Computed values

[r2SCAN+rVV10] CaAg2(CO3)2 [P-3] (remark: has imaginary modes; without LO-TO splitting): highest-frequency Γ mode without LO–TO splitting = 1403 cm^-1
[DFT (r2SCAN)] niobium cobalt indium antimonide Nb₂Co₂InSb [I4̄2d, no. 122]: average second-order on-site IFC of Nb atoms = 205 N/m, average second-order on-site IFC of Co atoms = 200 N/m, average second-order on-site IFC of In atoms = 185 N/m, average second-order on-site IFC of Sb atoms = 225 N/m
[DFT (r2SCAN)] zinc titanium niobium oxide ZnTiNb₂O₈ [P2, no. 3]: average second-order on-site IFC of Zn atoms = 125 N/m, average second-order on-site IFC of Ti atoms = 305 N/m, average second-order on-site IFC of Nb atoms = 480 N/m, average second-order on-site IFC of O atoms = 215 N/m
[HSE06 + SOC] Sr3WO6 [P21/c], electrons: thermoelectric power (TEP) at 900 K with doping of 1e+18 per cubic centimetre = -726 μV/K, thermoelectric power (TEP) at 900 K with doping of 1e+19 per cubic centimetre = -528 μV/K, thermoelectric power (TEP) at 900 K with doping of 1e+20 per cubic centimetre = -333 μV/K, thermoelectric power (TEP) at 900 K with doping of 1e+21 per cubic centimetre = -158 μV/K
[DFT (r2SCAN)] intermetallic LiNdSn [P6₃mc, no. 186]: √⟨u²⟩ per Cartesian component for Li at 0 K = 0.095 Å, √⟨u²⟩ per Cartesian component for Nd at 0 K = 0.038 Å, √⟨u²⟩ per Cartesian component for Sn at 0 K = 0.039 Å
[HSE06 + SOC] BiBa₄SbO [I4mm, no. 107], hole transport: thermoelectric power (TEP) at 300 K with doping of 1e+18 per cubic centimetre = 353 μV/K, thermoelectric power (TEP) at 300 K with doping of 1e+19 per cubic centimetre = 172 μV/K, thermoelectric power (TEP) at 300 K with doping of 1e+20 per cubic centimetre = 52 μV/K, thermoelectric power (TEP) at 300 K with doping of 1e+21 per cubic centimetre = 21 μV/K
[r2SCAN+rVV10] AgYTeSe [Cmm2, no. 35], at 300 K: lattice thermal conductivity κL of an individual 100 nm crystallite along the a axis = 0.83 W/mK, κL ∥ b (within one 100 nm grain) = 0.78 W/mK, intragrain lattice thermal conductivity along c for a grain size of 100 nm = 0.66 W/mK
[r2SCAN + SOC] SrC₂O₄·H₂O [P1̄, no. 2], hole transport (remark: The holes are so heavy that they may hop rather than move in bands, which the calculation assumes): thermoelectric power (TEP) at 300 K with doping of 1e+18 per cubic centimetre = 764 μV/K, thermoelectric power (TEP) at 300 K with doping of 1e+19 per cubic centimetre = 566 μV/K, thermoelectric power (TEP) at 300 K with doping of 1e+20 per cubic centimetre = 368 μV/K, thermoelectric power (TEP) at 300 K with doping of 1e+21 per cubic centimetre = 174 μV/K